Computed values

DFT-PBEsol predicts that trigonal Nb<sub>6</sub>FeSn<sub>2</sub> (P31m) has a density of states within about 0.4 eV of the Fermi energy of 0.796 states/eV per atom.

r2SCAN+D3(BJ)-ATM gives monoclinic ZrTi<sub>6</sub>Ge<sub>4</sub> (C2/m) a density of states within about 0.4 eV of the Fermi energy of 0.902 states/eV per atom.

rVV10 gives a bismuth dopant on a hafnium site (13-fold site) in tetragonal Hf<sub>3</sub>Te<sub>2</sub> (I4/mmm) (1 in 15) a density of states within about 0.4 eV of the Fermi energy of 0.576 states/eV per atom.

DFT-r2SCAN predicts that monoclinic La<sub>5</sub>Ir<sub>2</sub>O<sub>12</sub> (C2/m) (remark: doubtful: a missing or small moment may come from starting with too little spin, or none) has a density of states within about 0.4 eV of the Fermi energy of 0.320 states/eV per atom.